First-principles data

Crystal	Space group	Case	Functional	Remark	Intragranular κ_lat along the a axis (grain size 100 nm) [W m⁻¹ K⁻¹]	κL along b in a single 100 nm grain [W m⁻¹ K⁻¹]	Lattice thermal conductivity κL of an individual 100 nm crystallite along the c axis [W m⁻¹ K⁻¹]
Ba3Al10GeO20	C2/m	at 600 K	r2SCAN meta-GGA	-	2.4	2.1	2.8
Na2CaP4O12	P4/nbm	at 600 K	r2SCAN meta-GGA	-	1.6	1.6	1.6
Ba2TaN3	C2/c, No. 15	300 K	r2SCAN meta-GGA	-	1.8	1.2	1.3
CuAlGeSe4	I-4, No. 82	600 K	r2SCAN meta-GGA	-	2.0	2.0	2.1
GaAl2N3	Cc, No. 9	600 K	r2SCAN meta-GGA	-	18	15	20
Cu2BeSiSe4	I-42m, No. 121	300 K	r2SCAN meta-GGA	-	4.4	4.4	3.0
dolomite-type barium titanium borate	-	300 K	r2SCAN meta-GGA	-	3.2	3.2	0.82
MgRu2O6	P321, No. 150	600 K	r2SCAN meta-GGA	-	5.0	5.0	6.3
Ag2Al2Te3Se	C2, No. 5	300 K	r2SCAN+rVV10	-	0.74	0.77	0.78
CrNbSe4S	P2_1/m, No. 11	300 K	r2SCAN+rVV10	metallic, and in good metals electrons carry most of the heat; the lattice part leaves out scattering by electrons, so may be too high	1.1	8.6	2.3
FeGe(BO3)2	P-1, No. 2	300 K	r2SCAN+U	-	12	12	7.6
CoMnAlO4	P4_122, No. 91	600 K	r2SCAN+U	-	5.5	5.5	4.6
Ca2ZnP2	Cmc2_1, No. 36	600 K	r2SCAN meta-GGA	-	1.8	0.90	1.2
SnBSe3	P1, No. 1	300 K	r2SCAN+rVV10	-	1.1	0.67	0.71
nickel carbodiimide	P6_3/mmc, No. 194	300 K	r2SCAN meta-GGA	-	12	12	11
CdZn4Te5	P3m1	at 300 K	r2SCAN+rVV10	-	3.9	3.9	1.6